| Formula | Space group | expt. | Functional | Computed bandgap [eV] |
|---|---|---|---|---|
| monoclinic lithium bismuthate | C2/m | LiBiO3 (Pccn): band gap 1.63 eV | HSE06 | 2.4 |
| NaCl-type barium monoselenide | - | band gap 3.42 eV (NaCl type, single crystal, 2 K, indirect, X conduction band to Gamma valence band) | DD-r²SCANH with spin-orbit coupling | 3.3 |
| Ca2(O2)Cl2 | C2/m | - | HSE06 | 5.8 |
| orthorhombic KVO3·H2O | Pnma | - | DD-r²SCANH | 6.6 |
| tetragonal Tl2AgTaTe4 | I-42m | - | r²SCAN+rVV10 | 0.8 |
| tetragonal digallium trisulfide | I-4m2 | Ga2S3 (α, monoclinic, Cc): optical gap 3.44 eV | HSE06+D3 | 2.4 |
| orthorhombic Cs2Li3InO4 | Ibam | - | an optimally tuned hybrid with spin-orbit coupling | 5.4 |
| Zn2P2Se6 | R-3 | - | HSE06+D3 | 2.4 |
| trigonal PbBi2O6 | P-31m | optical gap 1.92 eV (PbSb2O6 type, diffuse reflectance) | HSE06 | 1.2 |
| RhPtSb | Pnma | - | PBEsol | 0.0 |
| Rb3MgH5 | Immm | - | r2SCAN | 3.0 |
| K2Pd6Sb | C2/m | - | r2SCAN | 0.0 |
| BaP3 | C2/m | - | HSE06 | 0.4 |
| orthorhombic CaAcSi2 | Pmmn | - | r2SCAN | 0.0 |
| orthorhombic Cs2TiS3 | Cmcm | - | HSE06 | 2.2 |
| KMgCl3 | Pnma | - | r²SCAN+rVV10 | 6.0 |